[HSEsol] TiIn2O5 (space group Cmcm, No. 63), neutral indium vacancy (V_In), periodic cell with 48 atoms: calculated maximum gap around the Fermi energy = 2.096 eV, calculated ε(lowest unoccupied) − ε(highest occupied) = 2.096 eV, total spin magnetic moment of the cell = 3 μ_B, largest local magnetic moment (spin contribution) = 0.726 μ_B
[HSE06] BaCuBi (space group I41md), (110) surface, 10.0 Å film: calculated direct band gap = 0.786 eV
[MS0] Al5Pt11 (space group P2/m, No. 10), iridium-on-platinum substitution (Ir_Pt) (site 1 of 7), 1-in-22 replacement (remark: doubtful: it includes the strain energy of another functional's geometry): substitution energy = 0.72 eV
[r2SCAN] Al2CuSr (space group R-3m, No. 166), europium-on-strontium substitution (Eu_Sr), 1-in-8 replacement: density of states N(E) averaged over approximately EF ± 0.4 eV = 0.555 states/eV per atom, spin polarisation near the Fermi level = 14.26 %, total spin magnetic moment of the cell = 11.55 μ_B, largest local magnetic moment (spin contribution) = 7.086 μ_B